Calculated properties

crystal; symmetry; system; method; remark; result
Fe3Ir; Pmmn; (100) surface, 6.0 Å film; hybrid DFT (HSE06); doubtful; density of states within about 0.2 eV of the Fermi energy 0.341 states/eV per atom
TaMn4Al3; P4/mmm; (110) surface, 8.5 Å film; DFT (PBEsol); -; "density of states within about 0.2 eV of the Fermi energy 0.821 states/eV per atom; near-EF spin polarization -39.97 %; highest spin moment of any atom 2.643 μ_B"
WCo2Ni (100); I-4m2; 3.5 Å slab; DFT (PBEsol); -; "density of states within about 0.2 eV of the Fermi energy 1.290 states/eV per atom; near-EF spin polarization -25.64 %"
NbNiAs; Pnma; (001) surface, 7.2 Å film; r2SCAN+rVV10; -; density of states within about 0.2 eV of the Fermi energy 0.579 states/eV per atom
Mg2B (100); C2/m; 10.8 Å slab; optB86b-vdW; -; density of states within about 0.2 eV of the Fermi energy 0.302 states/eV per atom
FeNi4; -; film, in (100) orientation,, roughly 7 Å in thickness, corresponding to a {211} face of the cubic parent; DFT (r2SCAN); -; "density of states within about 0.2 eV of the Fermi energy 1.094 states/eV per atom; near-EF spin polarization -72.32 %; highest spin moment of any atom 3.020 μ_B"
MoSi2; -; film, in (001) orientation,, ≈8 Å thick, Si → Ge substitution at the outermost Si sites; DFT (LDA); -; density of states within about 0.2 eV of the Fermi energy 0.579 states/eV per atom
Mn2Zn5; C2/c; (110) surface, 8.6 Å film; DFT (r2SCAN); not the ground state; "density of states within about 0.2 eV of the Fermi energy 0.479 states/eV per atom; highest spin moment of any atom 4.111 μ_B"